Computed values

## Na3LiSn2O6 (space group P1)
HISS results
theoretical band gap: 4.7 eV

## Sc2Te3 (space group R-3c)
HSE results
theoretical smallest direct gap: 1.175 eV

## Hf3ZrO8 (space group C2/m)
HSE results
theoretical band gap: 5.4 eV

## SrNi2Si2N (space group Fmmm)
GGA-PBEsol results
volume: 14 Å³ per atom